Calculated properties

compound, symmetry, system, theory, calculated largest spacing between adjacent energy levels near the Fermi level [eV], calculated E_gap (HOMO-LUMO) [eV]
Ge3Si11, Cm, "Si_Ge^0 defect (site 3 of 3), 28-atom simulation cell", HSE06, 1.143, 1.143